DFT results

At the WC level, hexagonal Al1 In2 P3 (P6322) shows an electronic density of states near the Fermi level (within about 0.4 eV) of 0.351 states/eV per atom.
At the RPA@r²SCAN level, tetragonal Mn1 Ti4 (I4/m) shows a formation energy from the elements of -0.08 eV/atom.
According to BEEF-vdW, monoclinic Br4 I2 Rb2 Se1 (C2/m) (remark: without LO-TO splitting) has a highest Γ-point phonon frequency of 192 cm-1.
According to r²SCAN, MgCuIn (F-43m) (remark: without LO-TO splitting) has a highest Γ-point phonon frequency of 224 cm-1.